Crystal  Space group  Method  Separation of the n-type and p-type Fermi-level pinning energies [eV]
AgGa5S8  P-42m  derived from HSE06, and from the study of doping limits (r2SCAN+rVV10, against HSE06's band edges)  1.22
Li4CdGe2TeSe6  Cc  derived from HSE06, and from the study of doping limits (r2SCAN, against HSE06's band edges)  0.73
SrSmSbS4  Pnma  derived from HSE06, and from the study of doping limits (r2SCAN+rVV10, against HSE06's band edges)  0.72
Na8Mg9Al6SiP16  Cm  derived from HSE06, and from the study of doping limits (r2SCAN, against HSE06's band edges)  0.86
rubidium magnesium aluminum phosphide (RbMgAlP2)  P2/c  derived from HSE06, and from the study of doping limits (r2SCAN, against HSE06's band edges)  1.37
Hg3ZnSe4  I-42m  derived from HSE06, and from the study of doping limits (r2SCAN+rVV10, against HSE06's band edges)  1.25
YAsTe  Pnma  derived from HSE06, and from the study of doping limits (r2SCAN+rVV10, against HSE06's band edges)  1.57